Bi$_2$RuFeO$_6$ in R3, no. 146 by r2SCAN → magnetic moment per atom 0.49 μB per atom
zinc-blende VN in F-43m by r2SCAN (remark: not the ground state; doubtful: it includes the strain energy of another functional's geometry) → energy relative to the WC-type phase 299.5 meV/atom
ordered ScTa$_{0.5}$Nb$_{0.5}$Se$_3$ in R3, no. 146, +3% biaxial strain in the (0001) plane by PBE → density of electronic states g(E) within roughly 0.2 eV on either side of the Fermi level 0.580 states/eV per atom, strain energy 11.88 meV/atom, mean biaxial stress (tension positive) 2.690 GPa
B$_4$P$_2$AsSb in Cm, no. 8 by GFN1-xTB (tight binding) (remark: without LO-TO splitting) → highest phonon wavenumber at q = 0 (without LO–TO splitting) 764 1/cm